DFT results

| compound | space group | case | functional | remark | result |
|---|---|---|---|---|---|
| Mn2 Np1 Si2 | P4/mmm, #123 | - | r2SCAN meta-GGA | doubtful | V/N 16 Å³/atom |
| Ge1 Ni3 S4 | Pc, #7 | - | DFT-LDA | doubtful: it includes the strain energy of another functional's geometry | energy relative to the ordered I-42m structure 24.01 meV/atom |
| MnInAl2 | I4/mmm | - | HSE06 hybrid DFT | doubtful; without LO-TO splitting | maximum zone-center phonon frequency (no LO-TO splitting) 235 cm⁻¹ |
| Rb3MnO4 | I-42m | at 1 GPa | r2SCAN meta-GGA | - | magnetic moment 0.2 μ_B/atom |
| ordered Sn1.5Ge0.5N | P63/mmc, #194 | - | SOGGA11 | - | V/N 17 Å³/atom |
| Cu1 In1 Pd1 | P-6m2, #187 | - | LDA (VWN) | - | DOS near E_F (about ±0.4 eV) 0.342 states/eV per atom |
| Co4 Ta2 W3 | P-3m1, #164 | in the Ta2W3Mo4 lattice | PBEsol+DMFT | - | largest persistent d-electron local moment in the paramagnet 1.250 Bohr magnetons; largest instantaneous d-shell magnetic moment 1.744 Bohr magnetons |
| Mo1 Pt3 | Pm-3m, #221 | - | HSE06 hybrid DFT | - | computed band gap 0.0 eV |
| Se2 Ta1 Zr1 | P63/mmc, #194 | - | AM05 | - | V/N 21 Å³/atom |
| Sr3LiPd3 | Cmcm | +3.6% shear strain between [010] and [100] | HSE06 hybrid DFT | - | computed band gap 0.0 eV |
| Sr2CaCoS6 | P21/c | spins ferromagnetic | r2SCAN meta-GGA | - | formation energy -1.4 eV/atom |
| Hf6 Mn1 Pd4 Ti1 | I4mm, #107 | +1.5% shear, axes [110] and [001] | GGA-PBEsol | not the ground state | mean nearest-neighbor separation 2.753 Å; minimum first-shell distance around Ti 2.645 Å; longest Ti–X distance (X = first-shell neighbor) 3.386 Å |
| Al4 Ga2 P3 Sb3 | P-4m2, #115 | ordered P-4m2 structure with 44% unlike-atom pairs | GGA-PBEsol | - | energy difference ΔE with respect to the P-4m2 arrangement having 22% dissimilar-atom pairs 0.966 meV/atom |
| Co1 Ni1 O4 Zn1 | Imma, #74 | - | BEEF-vdW | - | magnetic moment 0.1 μ_B/atom |
| Mn3 P1 | Cmcm, #63 | - | r2SCAN meta-GGA | not the ground state | magnetic moment 2.2 μ_B/atom |
| Al1 B1 Ga4 P6 | P3m1, #156 | - | r2SCAN meta-GGA | - | electron band mass 0.23 m_0 |
| WCrSi4C6 | P3m1 | +0.8% biaxial strain in the (0001) plane | GGA-PBEsol | - | cell length a 3.115 Å; cell parameter along the c axis 15.75 Å; calculated density 5.274 g/cm3; mean nearest-neighbor separation 1.910 Å; minimum first-shell distance around Si 1.883 Å; longest Si–X distance (X = first-shell neighbor) 1.940 Å |
| Cr2 Fe1 O8 Sr1 | P-3m1, #164 | [11-20] axis strained uniaxially by -2% | GGA-PBEsol | - | DOS near E_F (about ±0.4 eV) 0.256 states/eV per atom; spin polarization P close to the Fermi level -97.77 %; highest spin magnetic moment among all atomic sites 3.410 Bohr magnetons; energy relative to the unstrained structure 1.403 meV/atom; uniaxial stress (tension positive) -1.648 GPa |
| hafnium triselenide | P21/m, #11 | [010] axis strained uniaxially by +1.5% | rev-vdW-DF2 | - | V/N 24 Å³/atom |
| Ag4 Cl5 Cu1 | R3m, #160 | ε_biax = +2.4% in the (0001) plane | HSE06 hybrid DFT | - | V/N 26 Å³/atom |
| C4H8N2O2Se | P-1 | -3% uniaxial strain along [010] | r2SCAN+D3(BJ) | - | computed band gap 2.5 eV |
| Ag1 Al1 Hf1 Se4 | I-4, #82 | - | r2SCAN meta-GGA | - | V/N 28 Å³/atom |
| Cu1 Ga1 U1 | P-62m, #189 | - | GAM | doubtful: it relaxed to a cell whose proportions differ from the given one's by over 8% | magnetic moment 1.0 μ_B/atom |
| Pb1 Se3 Zr1 | Pnma, #62 | - | r2SCAN meta-GGA | - | V/N 28 Å³/atom |